[r²SCAN] non-crystalline In-Zn oxide of metal composition In:Zn = 1:2, O atom (bonded to 2 In and 2 Zn; 2.75 Å from the defect) at interstitial H (charge -1; as H on metal; nearest metals Zn at 1.6 Å, In at 1.8 Å, Zn at 2.3 Å, Zn at 3.3 Å and In at 3.4 Å) (remark: such values missed their lab check; a learned potential made the glass; usually not the lowest form at this charge): NQCC C_Q for ¹⁷O = -3.89 MHz, EFG asymmetry parameter η = 0.88